Computed values

Task: estimate the B3LYP-D4/C-PCM result for the third transition state in the aqueous cleavage of the Ge-N bond of GeF3-NHGe(OH)3 (a cluster model of the oxidised surface of a nitride of Ge) by H2O2 (keeping its O-O bond) (3 further explicit waters, etchant at 1 mol/L, associative path; at this point: 2 H transfers).
Answer: Ge-N bond distance (bond to the leaving group) 1.891 Å and abs(ν_imag) 939 cm-1

Q: What does ωB97X-D3(BJ) give for the product complex of the gas-phase ligand exchange Rh(Me-amd)(CO)2 + GeH4 → RhH(CO)2 + GeH3N(C(CH3)(NCH3))(CH3) (singlet; Me-amd: N,N'-dimethylacetamidinate)?
A: The d(Ge–N) for the bond formed by the reaction is 1.89 Å and the Mayer bond order for the germanium–nitrogen bond established in the course of the reaction is 0.81.